Simulation summary

CoBr2, sheet, in-plane εxx = εyy = -1.5% | SevenNet-l3i5 (machine-learned potential) | strain energy Es: 3.165 meV/atom | mean normal membrane stress (tension positive): -0.866 N/m
TiSn2S2Se4 in P3m1, no. 156, uniaxial ε_[11-20] = +2%, ε⊥ = 0 | CHGNet 0.3.0+D3(BJ) (machine-learned potential) | strain energy Es: 1.782 meV/atom | uniaxial stress σ (positive in tension): 1.237 GPa